crystal; symmetry; case; functional; result
orthorhombic ordered Ba0.25Sr0.75O2; #25; shear strain of +1.12% between the [001] and [100] directions; DD-r2SCANH; "R at 589 nm 4.960 %; refractive index at a wavelength of 589 nm 1.573; optical extinction coefficient at a wavelength of 589 nm 0.000; refractive index at a wavelength of 193 nm 1.753; optical extinction coefficient at a wavelength of 193 nm 0.005"
Ti4TaCu5; P4/mmm; -; DFT-PBEsol; "R at 589 nm 52.04 %; refractive index at a wavelength of 589 nm 2.314; refractive index at a wavelength of 193 nm 1.314; optical extinction coefficient at a wavelength of 193 nm 1.977"
Pd5AgP; P4/mmm; -; DFT-PBEsol; "R at 589 nm 57.03 %; refractive index at a wavelength of 589 nm 2.466; optical extinction coefficient at a wavelength of 589 nm 3.308; optical extinction coefficient at a wavelength of 193 nm 1.491"
trigonal MoGeO2; #156; at the lattice parameters of MoSnO2; r2SCAN+rVV10; "R at 589 nm 74.43 %; refractive index at a wavelength of 589 nm 1.211; optical extinction coefficient at a wavelength of 589 nm 3.748; refractive index at a wavelength of 193 nm 1.861; optical extinction coefficient at a wavelength of 193 nm 1.172"
trigonal Sn4WC5; #156; -; DFT-r2SCAN; "R at 589 nm 28.94 %; refractive index at a wavelength of 589 nm 3.115; optical extinction coefficient at a wavelength of 589 nm 0.776; refractive index at a wavelength of 193 nm 2.269; optical extinction coefficient at a wavelength of 193 nm 2.204"
β-NaFeO2-type magnesium silicon nitride; -; under 4 GPa; HSE06+BSE; "R at 589 nm 13.04 %; refractive index at a wavelength of 589 nm 2.131"
orthorhombic Au2Ni; #63; -; TM; "R at 589 nm 62.39 %; refractive index at a wavelength of 589 nm 2.612; optical extinction coefficient at a wavelength of 589 nm 3.838; refractive index at a wavelength of 193 nm 1.503; optical extinction coefficient at a wavelength of 193 nm 1.586"
trigonal Cu2MgCaAs2; #164; at the lattice parameters of CaMgCu2P2; DFT-r2SCAN; "R at 589 nm 43.18 %; refractive index at a wavelength of 589 nm 4.446; optical extinction coefficient at a wavelength of 589 nm 1.281; refractive index at a wavelength of 193 nm 1.589; optical extinction coefficient at a wavelength of 193 nm 1.983"
monoclinic BiHg3I3; #6; -3% strain applied along the [010] axis; DFT-r2SCAN; "R at 589 nm 27.91 %; refractive index at a wavelength of 589 nm 3.045; optical extinction coefficient at a wavelength of 589 nm 0.731; refractive index at a wavelength of 193 nm 1.689; optical extinction coefficient at a wavelength of 193 nm 1.510"
trigonal Zn2Au2Pb3P4; #164; shear strain of +2.4% between the [11-20] and [0001] directions; DFT-r2SCAN; "R at 589 nm 52.80 %; refractive index at a wavelength of 589 nm 4.382; optical extinction coefficient at a wavelength of 589 nm 2.859; refractive index at a wavelength of 193 nm 1.093; optical extinction coefficient at a wavelength of 193 nm 2.061"
hexagonal BaRhO3 (barium rhodate); #194; -; DFT-PBEsol; "R at 589 nm 20.65 %; refractive index at a wavelength of 589 nm 2.653; optical extinction coefficient at a wavelength of 589 nm 0.173; refractive index at a wavelength of 193 nm 1.673"
monoclinic CuZn3Hg2Mg2S8; #6; at the lattice parameters of Mg2Hg2Zn3CdS8; DFT-PBEsol; "R at 589 nm 18.93 %; refractive index at a wavelength of 589 nm 2.502; optical extinction coefficient at a wavelength of 589 nm 0.283; refractive index at a wavelength of 193 nm 2.318; optical extinction coefficient at a wavelength of 193 nm 1.852"